Calculated properties

Crystal & Space group & Method & Remark & Energy of mixing ΔE_mix (reference states: KBaP and KBaAs, both in space group F-43m) [meV/atom] \\
\hline
tetragonal K2Ba2AsP & P-4m2 & MACE-MPA-0 (machine-learned potential) & - & 1.437 \\
K4Ba4As3P & P-43m & hybrid DFT (HSE06) & doubtful: it includes the strain energy of another functional's geometry & 0.603 \\